First-principles data

compound & space group & method & volume per atom [Å³/atom] \\
\hline
Zn$_{4}$PTe$_{2}$I & I$\bar{4}$, #82 & r2SCAN & 27.0 \\
antifluorite Mg$_{2}$Ge & Fm$\bar{3}$m, #225 & r2SCAN+rVV10 & 21.4 \\
Li$_{2}$PtBi intermetallic & F$\bar{4}$3m, #216 & r2SCAN & 17.2 \\
Na7InS3 & P-3m1 & r2SCAN+rVV10 & 24.3 \\
YbAg$_{3}$ intermetallic & Pmmn, #59 & PBE & 20.9 \\
RbLi2Sb (rubidium lithium antimonide) & Pmmn, No. 59 & r2SCAN & 29.7 \\
Sr6PbSn2Se9 & Cm & r2SCAN+rVV10 & 29.8 \\
TlIF & C2/m, #12 & rev-vdW-DF2 & 30.2 \\